According to r²SCAN, Cu4ZnCdPb2Te8 [Amm2] has a density of states within about 0.4 eV of the Fermi level of 0.333 states/eV per atom.
According to r²SCAN, Ga₃In₃N₅As [Cm] has a lattice constant a of 13.12 Å, a lattice constant b of 3.447 Å, a lattice constant c of 8.412 Å, a density of 6.369 g/cm³, a mean distance to the nearest neighbour of 2.067 Å and a β of the conventional cell of 106.8 °.
According to HSE, the (010) surface of HfMnO4 [P2/c] (5.1 Å film) (remark: not the ground state) has an electron affinity of 5.57 eV.
At the PET-OMat-S (machine-learned potential) level, Mo₂WTaC₄ [P3m1] shows an energy of formation of -0.23 eV/atom.
According to HSE, Cu2ZnBr4 [P-42m] has a hole mass (harmonic mean over directions) of 1.061 m_e.
At the HISS level, In₂BaTe₄(100) surface [I422] (slab thickness = 4.2 Å) shows a calculated smallest direct gap of 2.744 eV.
According to HSE, a Co-for-Cu substitution (Co_Cu) in Cu₂SrO₃ [Cmmm] (25% Co doping) has a net spin moment of the cell of 2 μB and a largest spin moment on one atom of 2.575 μB.
At the r²SCAN level, GaPtBa(001) surface [P2₁3] (slab thickness = 13.6 Å) shows a calculated band gap of 0.00 eV.
According to GGA-PBEsol, Ga₂Rh₂Ge [P3̄m1] has a volume of 15.4 Å³/atom.
At the DFT-LDA level, InZnMg(112̄0) surface [P6̄m2] (slab thickness = 11.6 Å) shows a work function of 4.29 eV.
According to GGA-PBEsol, Ba2Mg2BiSbH2 [P21/m] has a calculated band gap of 0.57 eV.
At the HISS level, Cs₂IBr₃F₂ [I4mm] shows a mean electron mass of 0.48 m_e.
At the r2SCAN+SOC level, a W-for-Sc substitution (W_Sc) in Zn₂Ag₃Sc [P6₃/mmc] (1 of 6 replaced) shows a density of states within about 0.4 eV of the Fermi level of 0.472 states/eV per atom.
At the LDA+U level, Cu substituting for In in InNbO4 [P2/c] (25% Cu) shows a net spin moment of the cell of 1.999 μB and a largest spin moment on one atom of 0.880 μB.
According to r²SCAN, a P-for-Mg substitution (P_Mg) in güggenite (Cu₂MgO₃) (1 of 8 replaced) has a substitution energy of 3.07 eV.
According to HSE06+D3, a two-dimensional structure of ZrHf₂S₄Se₂ [C2] (N = 3 layers) has a cleavage energy of 0.25 J/m2.